1. a free-standing (100) film of 8 cation layers cut from rutile (P42/mnm) TiO2, bare: r2SCAN+rVV10 (remark: this method missed its lab check) relative change in interlayer spacing from the bulk value for cation layers 1 and 2 (layer 1 at the surface, mean of the two faces) -2.3 %, relative change in interlayer spacing from the bulk value for cation layers 2 and 3 (layer 1 at the surface, mean of the two faces) 1.9 %, relative change in interlayer spacing from the bulk value for cation layers 3 and 4 (layer 1 at the surface, mean of the two faces) -0.8 %, relative change in interlayer spacing from the bulk value for cation layers 4 and 5 (layer 1 at the surface, mean of the two faces) 1.0 %
2. unsupported (011) nanosheet comprising 8 cationic layers of orthorhombic Pca21-ZrO2, polar axis ∥ c, biaxial strain ε = -3%, 1 × (OH⁻ on the +P face, H⁺ on the −P face) added per 36 Å² surface cell: r2SCAN+rVV10 (remark: not checked against measurements; it may have no barrier to the lower form; only metastable) Δd_1,2/d_bulk (cation layers counted from the positive-polarization face) -20.0 %, Δd_2,3/d_bulk (cation layers counted from the positive-polarization face) 8.9 %, Δd_3,4/d_bulk (cation layers counted from the positive-polarization face) -2.6 %, Δd_4,5/d_bulk (cation layers counted from the positive-polarization face) 3.1 %, Δd_5,6/d_bulk (cation layers counted from the positive-polarization face) -0.7 %, Δd_6,7/d_bulk (cation layers counted from the positive-polarization face) 13.8 %
3. a free-standing (110) film of 6 cation layers cut from non-polar orthorhombic (Pbcn) Hf0.5Zr0.5O2, indexed on a 5.0 × 5.7 × 5.2 Å cell, Hf and Zr in alternate planes, bare: r2SCAN+rVV10 (remark: this method missed its lab check) relative change in interlayer spacing from the bulk value for cation layers 1 and 2 (layer 1 at the surface, mean of the two faces) -0.4 %, relative change in interlayer spacing from the bulk value for cation layers 2 and 3 (layer 1 at the surface, mean of the two faces) -0.3 %, relative change in interlayer spacing from the bulk value for cation layers 3 and 4 (layer 1 at the surface, mean of the two faces) -0.1 %
4. a free-standing (-111) film of 5 cation layers cut from monoclinic (P21/c) HfO2, with 5 H2O taken up on each face per 44 Å² cell: r2SCAN+rVV10 (remark: not checked against measurements) relative change in interlayer spacing from the bulk value for cation layers 1 and 2 (layer 1 at the surface, mean of the two faces) -0.1 %, relative change in interlayer spacing from the bulk value for cation layers 2 and 3 (layer 1 at the surface, mean of the two faces) 0.1 %
5. free-standing β-Ga2O3 (010) slab (C2/m phase) with 5 cation layers, orientation given in the axes of a 12.2 × 3.0 × 5.8 Å cell, both faces clean: r2SCAN+rVV10 (remark: this method missed its lab check; it may have no barrier to the lower form; only metastable) deviation of the cation interplanar spacing d_1,2 from its bulk value (planes indexed from the higher-vacuum-level surface) 10.0 %, deviation of the cation interplanar spacing d_2,3 from its bulk value (planes indexed from the higher-vacuum-level surface) -8.3 %, deviation of the cation interplanar spacing d_3,4 from its bulk value (planes indexed from the higher-vacuum-level surface) 14.0 %, deviation of the cation interplanar spacing d_4,5 from its bulk value (planes indexed from the higher-vacuum-level surface) -28.1 %
6. unsupported ultrathin film of alpha-phase Al2O3 (corundum, R-3c) consisting of 3 cation layers parallel to (01-12), orientation given in the axes of a 4.8 × 4.8 × 13.0 Å cell, both faces clean: r2SCAN+rVV10 (remark: this method missed its lab check) deviation of the cation interplanar spacing d_1,2 from its bulk value (planes indexed from the higher-vacuum-level surface) -5.7 %, deviation of the cation interplanar spacing d_2,3 from its bulk value (planes indexed from the higher-vacuum-level surface) -9.3 %
7. free-standing (0001) film of 5 cation layers cut from layered hexagonal (P63/mmc) GaN, orientation given in the axes of a 3.3 × 3.3 × 4.7 Å cell, both faces clean: r2SCAN+rVV10 (remark: this method missed its lab check) relative change in interlayer spacing from the bulk value for cation layers 1 and 2 (layer 1 at the surface, mean of the two faces) -4.0 %, relative change in interlayer spacing from the bulk value for cation layers 2 and 3 (layer 1 at the surface, mean of the two faces) 0.8 %
8. free-standing (0001) film of 2 cation layers cut from hexagonal (P-3m1) La2O3, orientation given in the axes of a 3.9 × 3.9 × 6.1 Å cell, both faces clean: r2SCAN+rVV10 (remark: this method missed its lab check) relative change in interlayer spacing from the bulk value for cation layers 1 and 2 (layer 1 at the surface, mean of the two faces) 0.1 %